Calculated properties

molybdenum mononitride (MoN) (space group Pnma, #62) by LDA (VWN) -> density of states within about 0.4 eV of the Fermi level 0.407 states/eV per atom
ordered CoSi1.5Ge0.5 (space group Pn-3m, #224) by LAK (remark: doubtful) -> density of states within about 0.4 eV of the Fermi level 0.310 states/eV per atom
WNbTe4 (space group Amm2) by vdW-DF2 -> density of states within about 0.4 eV of the Fermi level 0.504 states/eV per atom
MoFe3Si2 (space group P4/mmm, #123) by DFT (r2SCAN) -> density of states within about 0.4 eV of the Fermi level 0.522 states/eV per atom, highest zone-centre vibration of the computed cell 464.7 cm⁻¹
Zr2SSeTe2 (space group P3m1, #156) by M11-L -> density of states within about 0.4 eV of the Fermi level 0.266 states/eV per atom
Fe6AlGaSi4 (space group I4/mmm, #139) by TPSS -> density of states within about 0.4 eV of the Fermi level 0.616 states/eV per atom
Hf4TeS (space group Amm2) by SG4 -> density of states within about 0.4 eV of the Fermi level 0.431 states/eV per atom
Al3N2As (space group P3m1, #156), using the Ga3N2As cell parameters by DFT-PBEsol -> density of states within about 0.4 eV of the Fermi level 0.196 states/eV per atom
W3Zn2CdIn6 (space group Fmmm) by DFT (r2SCAN) -> density of states within about 0.4 eV of the Fermi level 0.170 states/eV per atom
HfNbSe4 (space group P2/m, #10) by r2SCAN+D3(BJ) -> density of states within about 0.4 eV of the Fermi level 0.436 states/eV per atom
CaCdSi (space group P4/nmm, #129) by DFT-PBEsol -> density of states within about 0.4 eV of the Fermi level 0.267 states/eV per atom, highest zone-centre vibration of the computed cell 264.2 cm⁻¹
Mo2WB6 (space group R-3m, #166) by hybrid DFT (HSE06) -> density of states within about 0.4 eV of the Fermi level 0.295 states/eV per atom, shear modulus (Hill average) 158.2 GPa, Young's modulus (Hill average) 407.9 GPa, Poisson's ratio (Hill average) 0.289, longitudinal speed of sound in a polycrystal 7.542 km/s, transverse speed of sound in a polycrystal 4.108 km/s
IrPtRh2 (space group P2/m) by BEEF-vdW -> density of states within about 0.4 eV of the Fermi level 1.523 states/eV per atom, energy of mixing from IrRh and PtRh in the R-3m structure 29.15 meV/atom
Ag2B (space group Pnnm), on the lattice of Pd2B by r2SCAN-L -> density of states within about 0.4 eV of the Fermi level 0.477 states/eV per atom
Pt4AgCu5 (space group Pmmm, #47) by DFT (r2SCAN) -> density of states within about 0.4 eV of the Fermi level 0.748 states/eV per atom
Nb6As5P (space group P-62m, #189), using the Mo6As5P cell parameters by DFT (r2SCAN) -> density of states within about 0.4 eV of the Fermi level 0.262 states/eV per atom
V2Os3 (space group I4/mmm) by DFT (r2SCAN) -> density of states within about 0.4 eV of the Fermi level 0.735 states/eV per atom, highest zone-centre vibration of the computed cell 316.9 cm⁻¹
MoCo3 (space group I4/mmm, #139) by DFT (LDA) -> density of states within about 0.4 eV of the Fermi level 1.273 states/eV per atom, spin polarisation near the Fermi level -9.08 %, largest spin moment on one atom 0.598 μB
NiZnAs (space group F-43m) by HSEsol -> density of states within about 0.4 eV of the Fermi level 0.320 states/eV per atom
Hf3Ru6In2Ga (space group Immm, #71) by DFT (r2SCAN) -> density of states within about 0.4 eV of the Fermi level 0.880 states/eV per atom, highest zone-centre vibration of the computed cell 215.1 cm⁻¹, energy of mixing from HfRu2In and HfRu2Ga in the Fm-3m structure 7.330 meV/atom
W3MoSi8 (space group P4/mmm) by AM05 -> density of states within about 0.4 eV of the Fermi level 0.112 states/eV per atom
Re4S4TeSe3 (space group R3m, #160) by vdW-DF3-opt1 -> density of states within about 0.4 eV of the Fermi level 0.152 states/eV per atom, energy of mixing from ReSTe and ReSSe in the F-43m structure 8.667 meV/atom
ordered Hf0.5Ti0.5Se2 (space group C2/m, #12) by DFT (LDA) -> density of states within about 0.4 eV of the Fermi level 0.317 states/eV per atom
LaYZnAl (space group Imm2, #44) by HISS+SOC -> density of states within about 0.4 eV of the Fermi level 0.532 states/eV per atom
Bi2Sn3As6 (space group R3m) by r2SCAN+SOC -> density of states within about 0.4 eV of the Fermi level 0.262 states/eV per atom
half-Heusler MgPtSb by DFT (LDA) -> density of states within about 0.4 eV of the Fermi level 0.417 states/eV per atom
LuIn2S4 (space group Imma, #74) by DFT-PBEsol -> density of states within about 0.4 eV of the Fermi level 0.344 states/eV per atom, shear modulus (Hill average) 12.78 GPa, Young's modulus (Hill average) 35.84 GPa, highest zone-centre vibration of the computed cell 295.1 cm⁻¹, Poisson's ratio (Hill average) 0.402, longitudinal speed of sound in a polycrystal 3.845 km/s
Hf2TiZr6Ag3 (space group Cmmm, #65), under biaxial strain of +3% in the (001) plane by DFT (r2SCAN) -> density of states within about 0.4 eV of the Fermi level 0.871 states/eV per atom, energy relative to the unstrained cell 11.24 meV/atom, mean in-plane stress, positive in tension 2.640 GPa
MgLu3O (space group R-3m, #166), using the MgGd3O cell parameters by DFT (r2SCAN) -> density of states within about 0.4 eV of the Fermi level 0.683 states/eV per atom, highest zone-centre vibration of the computed cell 263.3 cm⁻¹
ordered Mg1.5Zn0.5Si (space group Pn-3m, #224) by DFT (LDA) -> density of states within about 0.4 eV of the Fermi level 0.166 states/eV per atom, highest zone-centre vibration of the computed cell 363.3 cm⁻¹, energy of mixing from Mg2Si and Zn2Si in the Fm-3m structure 27.49 meV/atom
TiTa2W3N6 (space group P3m1, #156) by DFT-PBEsol -> density of states within about 0.4 eV of the Fermi level 0.371 states/eV per atom, shear modulus (Hill average) 206.2 GPa, Young's modulus (Hill average) 520.7 GPa, elastic constant C11 653.8 GPa, elastic constant C12 177.7 GPa, elastic constant C13 223.2 GPa
Y6AsPSe4 (space group C2/m) by hybrid DFT (HSE06) -> density of states within about 0.4 eV of the Fermi level 0.350 states/eV per atom